Calculations on CoW₃ in Pm3̄n with DFT-LDA yield a D(E) averaged from about 0.4 eV below to about 0.4 eV above E_F of 1.241 states/eV per atom, a degree of spin polarisation around E_F of -1.16 % and a largest local magnetic moment (spin contribution) of 0.108 μB.
Calculations on AlGa₂Ni₃ in P4/mmm with DFT-LDA yield a D(E) averaged from about 0.4 eV below to about 0.4 eV above E_F of 0.460 states/eV per atom.
With r2SCAN meta-GGA, we obtain for MoN₆Ti₄Zr in P3m1 a D(E) averaged from about 0.4 eV below to about 0.4 eV above E_F of 0.451 states/eV per atom.
Calculations on Sc2AlGa in Amm2 with HSE06 hybrid DFT yield a D(E) averaged from about 0.4 eV below to about 0.4 eV above E_F of 0.667 states/eV per atom and a highest Γ-point phonon frequency of the simulation cell of 336.3 cm⁻¹.
Calculations on Rh₅Ta₃ in Cmmm with r2SCAN meta-GGA yield a D(E) averaged from about 0.4 eV below to about 0.4 eV above E_F of 0.706 states/eV per atom.
Calculations on Cd2C in Fm-3m with TASK yield a D(E) averaged from about 0.4 eV below to about 0.4 eV above E_F of 0.087 states/eV per atom.
With r2SCAN meta-GGA, we obtain for AlLa₃O in Pm3̄m a D(E) averaged from about 0.4 eV below to about 0.4 eV above E_F of 0.651 states/eV per atom, a G_VRH of 41.00 GPa, a Young's modulus E in the Hill approximation of 103.2 GPa, an elastic stiffness constant C11 of 133.4 GPa, an elastic stiffness constant C12 of 40.01 GPa and an elastic stiffness constant C44 of 37.58 GPa.
With WC, we obtain for θ-MnN in I4/mmm (+0.8% biaxial strain in the (001) plane) a D(E) averaged from about 0.4 eV below to about 0.4 eV above E_F of 0.439 states/eV per atom and a largest local magnetic moment (spin contribution) of 3.093 μB. In the lab, unstrained MnN (θ, tetragonally distorted rocksalt, I4/mmm) shows an ordered moment of 3.3 μB (for Mn, 298 K, neutron powder diffraction).
Calculations on GaN₂Zr in C2/m with HSE06 hybrid DFT yield a D(E) averaged from about 0.4 eV below to about 0.4 eV above E_F of 0.204 states/eV per atom.
Calculations on Ag₂InLu in I4/mmm with OFR2 yield a D(E) averaged from about 0.4 eV below to about 0.4 eV above E_F of 0.332 states/eV per atom.
Calculations on B₂In₅Sb₇ in I4̄m2 with DFT-LDA yield a D(E) averaged from about 0.4 eV below to about 0.4 eV above E_F of 0.154 states/eV per atom.
With rVV10, we obtain for Zn4TeSeCl4 in C2/m a D(E) averaged from about 0.4 eV below to about 0.4 eV above E_F of 0.103 states/eV per atom.